Computed values

1. c-boron nitride, C on the B site, charge-neutral, 1 unpaired spin: r²SCAN + T-matrix and Boltzmann transport (remark: this method missed its lab check; leaves out scattering by the defect's spin or reorientation) lattice thermal conductivity at 300 K (1e17 defects/cm³) 814 W/(m K), lattice thermal conductivity at 300 K (1e18 defects/cm³) 810 W/(m K), lattice thermal conductivity at 300 K (1e19 defects/cm³) 773 W/(m K), lattice thermal conductivity at 300 K (1e20 defects/cm³) 579 W/(m K), lattice thermal conductivity at 300 K (1e21 defects/cm³) 283 W/(m K)
2. sapphire (aluminum oxide), Sb on the Al site, isotropic average, with 1e20 neutral defects per cm³: PBEsol (partly with r²SCAN force constants) + T-matrix and Boltzmann transport (remark: the same calculation in r2SCAN missed its lab check; may not be converged in the phonon mesh) lattice thermal conductivity at 300 K (free paths limited by boundaries to 20 nm) 10.1 W/(m K), lattice thermal conductivity at 300 K (free paths limited by boundaries to 100 nm) 15.0 W/(m K), lattice thermal conductivity at 300 K (free paths limited by boundaries to 1000 nm) 20.8 W/(m K)
3. zinc-blende gallium(III) phosphide (F-43m, No. 216), Mo on the Ga site, q = +1, 2S = 2, no scattering by free electrons or holes: r²SCAN + T-matrix and Boltzmann transport (remark: this method missed its lab check on dopants that give free carriers; the defect's scattering is probably a little low; leaves out scattering by the defect's spin or reorientation) lattice thermal conductivity at 300 K (1e17 defects/cm³) 104 W/(m K), lattice thermal conductivity at 300 K (1e18 defects/cm³) 103 W/(m K), lattice thermal conductivity at 300 K (1e19 defects/cm³) 96.4 W/(m K), lattice thermal conductivity at 300 K (1e20 defects/cm³) 64.7 W/(m K), lattice thermal conductivity at 300 K (1e21 defects/cm³) 27.1 W/(m K)
4. 4H-silicon carbide (P63mc, No. 186), Er on the C site, 4H polytype, C k site, charge state +2, 1 unpaired electron, Er relaxed off-site, free-carrier scattering neglected, defect concentration 1×10²⁰ cm⁻³: r²SCAN + T-matrix and Boltzmann transport (remark: this method missed its lab check on dopants that give free carriers; the defect's scattering is probably a little low; leaves out scattering by the defect's spin or reorientation) lattice thermal conductivity at 300 K (perpendicular to c) 84.0 W/(m K), lattice thermal conductivity at 300 K (along c) 90.5 W/(m K)
5. cubic boron arsenide, Fe on the B site, charge-neutral, 1 unpaired spin: r²SCAN + T-matrix and Boltzmann transport (remark: this method missed its lab check; leaves out scattering by the defect's spin or reorientation; rough, as it's largely extrapolated to long waves; rough, as its spin state depends on the k-points) lattice thermal conductivity at 300 K (1e21 defects/cm³) 14.3 W/(m K)
6. diamond cubic Si (Fd-3m), Te on Si's site, charge +1, 1 unpaired electron, no free-carrier scattering, 1e20 defects/cm³: PBEsol (partly with r²SCAN force constants) + T-matrix and Boltzmann transport (remark: the same calculation in r2SCAN missed its lab check on dopants that give free carriers; leaves out scattering by the defect's spin or reorientation; from a small supercell, whose images affect the defect strongly; sensitive to a small gap between the defect's levels) lattice thermal conductivity at 300 K (free paths limited by boundaries to 20 nm) 11.5 W/(m K), lattice thermal conductivity at 300 K (free paths limited by boundaries to 100 nm) 20.1 W/(m K), lattice thermal conductivity at 300 K (free paths limited by boundaries to 1000 nm) 28.6 W/(m K)
7. cubic diamond (carbon), Pt at a substitutional site, defect density 1e20 cm-3, -1 charge state, 3 unpaired spins, electron-phonon scattering not included: PBEsol (partly with r²SCAN force constants) + T-matrix and Boltzmann transport (remark: the same calculation in r2SCAN missed its lab check on dopants that give free carriers; leaves out scattering by the defect's spin or reorientation; from a small supercell, whose images affect the defect strongly) lattice thermal conductivity at 300 K (with only the defect's mass change) 492 W/(m K), lattice thermal conductivity at 300 K (with only the defect's force-constant change) 893 W/(m K)
8. wurtzite gallium(III) nitride (P63mc, No. 186), Sb on the Ga site, charge state 0, orientational average: HSE06 (partly with r²SCAN force constants) + T-matrix and Boltzmann transport (remark: the same calculation in r2SCAN missed its lab check) lattice thermal conductivity at 300 K (1e17 defects/cm³) 237 W/(m K), lattice thermal conductivity at 300 K (1e18 defects/cm³) 229 W/(m K), lattice thermal conductivity at 300 K (1e19 defects/cm³) 185 W/(m K), lattice thermal conductivity at 300 K (1e20 defects/cm³) 91.8 W/(m K), lattice thermal conductivity at 300 K (1e21 defects/cm³) 32.5 W/(m K)
9. B3 aluminum arsenide, Be on the Al site, q = -1, n_def = 1 × 10²⁰ cm⁻³, no scattering by free carriers: PBEsol (partly with r²SCAN force constants) + T-matrix and Boltzmann transport (remark: the same calculation in r2SCAN missed its lab check on dopants that give free carriers) lattice thermal conductivity at 300 K (with only the defect's mass change) 65.3 W/(m K)
10. 2H-aluminum nitride, As on the N site, 1 × 10²⁰ cm⁻³ defects in the +1 charge state, 1 unpaired electron each, excluding scattering by free carriers: PBEsol (partly with r²SCAN force constants) + T-matrix and Boltzmann transport (remark: the same calculation in r2SCAN missed its lab check on dopants that give free carriers; the defect's scattering is probably a little low; leaves out scattering by the defect's spin or reorientation; from a small supercell, whose images affect the defect strongly; sensitive to a small gap between the defect's levels) lattice thermal conductivity at 300 K (perpendicular to c) 82.5 W/(m K), lattice thermal conductivity at 300 K (along c) 85.3 W/(m K)
11. diamond-cubic germanium (Fd-3m, No. 227), Sb at a substitutional site, q = +1, n_def = 1 × 10²⁰ cm⁻³, no scattering by free carriers: r²SCAN + T-matrix and Boltzmann transport (remark: this method missed its lab check on dopants that give free carriers) lattice thermal conductivity at 300 K (with only the defect's mass change) 52.5 W/(m K), lattice thermal conductivity at 300 K (with only the defect's force-constant change) 57.3 W/(m K)
12. beta-Si3N4 (P63/m), Y on Si's site, charge -1, no free-carrier scattering, averaged over directions: HSE06 (partly with r²SCAN force constants) + T-matrix and Boltzmann transport (remark: the same calculation in r2SCAN missed its lab check on dopants that give free carriers; the defect's scattering is probably a little low; this method makes the pure crystal's conductivity far too high) lattice thermal conductivity at 300 K (1e17 defects/cm³) 203 W/(m K), lattice thermal conductivity at 300 K (1e18 defects/cm³) 190 W/(m K), lattice thermal conductivity at 300 K (1e19 defects/cm³) 135 W/(m K), lattice thermal conductivity at 300 K (1e20 defects/cm³) 55.0 W/(m K)
13. m-hafnia, hafnium vacancies, 1 × 10²⁰ defects per cm³ in the -4 charge state, phonon-carrier scattering not included, axes chosen so that a < b < c: HSE06 (partly with r²SCAN force constants) + T-matrix and Boltzmann transport (remark: the same calculation in r2SCAN missed its lab check on dopants that give free carriers; the defect's scattering is probably a little low; the change in the bonds probably reaches beyond the atoms calculated; the host's anharmonic force constants fit less well than usual; a lower structure may have been missed; this charge state may not be the stable one) lattice thermal conductivity at 300 K (along a) 8.58 W/(m K), lattice thermal conductivity at 300 K (along b) 9.27 W/(m K), lattice thermal conductivity at 300 K (perpendicular to a and b) 7.58 W/(m K)
14. β-gallium(III) oxide (C2/m, No. 12), oxygen vacancies, fourfold O site, charge +2, no free-carrier scattering, 1e20 defects/cm³, axes b < c < a: HSE06 (partly with r²SCAN force constants) + T-matrix and Boltzmann transport (remark: the same calculation in r2SCAN missed its lab check on dopants that give free carriers; the defect's scattering is probably a little low; a lower structure may have been missed; this charge state may not be the stable one) lattice thermal conductivity at 300 K (along a) 10.4 W/(m K), lattice thermal conductivity at 300 K (along b) 16.1 W/(m K), lattice thermal conductivity at 300 K (perpendicular to a and b) 14.1 W/(m K)
15. zinc-blende indium(III) phosphide, F on the P site, defect charge +2, F in a relaxed off-site position, scattering by free carriers excluded, 1e20 defects per cm³: HSE06 (partly with r²SCAN force constants) + T-matrix and Boltzmann transport (remark: the same calculation in r2SCAN missed its lab check on dopants that give free carriers; the defect's scattering is probably a little low; rough, as a distortion around the defect is nearly unstable) lattice thermal conductivity at 300 K (with only the defect's force-constant change) 15.4 W/(m K)
16. zinc-blende GeSi (F-43m), Bi on Ge's site, ordered model, charge +1, no free-carrier scattering: r²SCAN + T-matrix and Boltzmann transport (remark: this method missed its lab check on dopants that give free carriers; the real, disordered material conducts heat much less well) lattice thermal conductivity at 300 K (1e17 defects/cm³) 126 W/(m K), lattice thermal conductivity at 300 K (1e18 defects/cm³) 115 W/(m K), lattice thermal conductivity at 300 K (1e19 defects/cm³) 85.0 W/(m K), lattice thermal conductivity at 300 K (1e20 defects/cm³) 42.2 W/(m K), lattice thermal conductivity at 300 K (1e21 defects/cm³) 14.4 W/(m K)